BeZnGe2As4 in I-42m, substitutional In on the Ge site (InGe); the study of a defect (r2SCAN, against HSE06's band edges); mid-gap defect formation energy in the most favourable chemical-potential limit: 0.31 eV
Pd5InGe in P4/mmm; r2SCAN; mass density: 10.58 g cm⁻³; E_compound − E_competing phases: -13 meV per atom; atomization energy per atom: 4.34 eV per atom; electronic DOS g(EF): 0.28 per eV per atom
Be15NiO16 in P1, (1-21) slab; r2SCAN; surface energy σ: 1.4 J m⁻²
CaIr2P2 in P3221; r2SCAN+rVV10; mass density: 9.14 g cm⁻³; E_compound − E_competing phases: -18 meV per atom; atomization energy per atom: 5.88 eV per atom
VMo4Si3 in I4/mcm, (001) slab; the study of adsorption in BEEF-vdW (on RPBE's structures); BEEF-vdW ensemble uncertainty in the H adsorption energy: 0.06 eV; BEEF-vdW ensemble uncertainty in the Cl adsorption energy: 0.13 eV; BEEF-vdW ensemble uncertainty in the adsorption energy difference between H and Cl: 0.12 eV
CaMg4Sn2 in R-3m, (10-17) slab; r2SCAN (remark: on (10−17), N next to Mg, H to Mg and Sn); dissociative adsorption barrier of gas-phase NH3 (r2SCAN): 0.31 eV; r²SCAN barrier height ΔE‡ for dissociating adsorbed NH3: 1.30 eV; DFT-r2SCAN transition-state energy for bond cleavage in NH3: 0.311 eV
hexagonal GeSb2Te4 in R-3m; HSE06; computed minimum vertical gap between the valence and conduction bands: 0.66 eV
Sr16RuSi7O32 in P1, (101) surface; r2SCAN (remark: may be polar); surface energy σ: 0.9 J m⁻²
Sc6Zr2N in P-3m1; r2SCAN; enthalpy of formation: -0.4 eV per atom
ScGaO3 in P63cm, substitutional Fe on the Sc site (FeSc); the study of a defect (r2SCAN, against HSE06's band edges); mid-gap defect formation energy in the most favourable chemical-potential limit: 0.66 eV
K8Pb3MgCl16 in C2/m; r2SCAN+rVV10; G: 10 GPa; modulus of elasticity: 26 GPa
Ta3MoCo2 in Fmm2, (101) slab, treated as non-magnetic; r2SCAN; surface energy σ: 3.1 J m⁻²
Ag13Ga5 in Pm, (11-3) surface; r2SCAN; surface energy σ: 0.9 J m⁻²
CaRh2Si in P63/mmc, (10-10) slab; r2SCAN; vacuum work function: 3.6 eV
Ti2Ta3B6 in Cmmm, (010) slab; r2SCAN; surface energy σ: 3.5 J m⁻²
Cu13Si2 in P-1; r2SCAN; magnetic moment: 0.0 μB/atom